First-principles data

LaSF (P6₃/mmc, hexagonal) by DFT (PBEsol) => lowest q = 0 optical phonon frequency ν_opt (minus sign if imaginary) 82.65 cm-1, lattice thermal conductivity (κ_xx + κ_yy + κ_zz)/3 at room temperature 4.363 W m⁻¹ K⁻¹, lattice thermal conductivity perpendicular to the c axis at room temperature 4.759 W m⁻¹ K⁻¹, κ_L along the c axis at room temperature 3.571 W m⁻¹ K⁻¹, direction-averaged lattice contribution to the thermal conductivity at room temperature with every element isotopically pure 4.368 W m⁻¹ K⁻¹
RuZn₂Ga (P6₃/mmc, hexagonal) by BLYP => near-Fermi-level density of states (DOS, window half-width ≈ 0.2 eV) 0.442 states/eV per atom